DFT results

At the HSE06 level, Al5NiCo2(100) surface [No. 107] (slab thickness = 5.9 Å) shows an E_vac − E_F of 4.6 eV.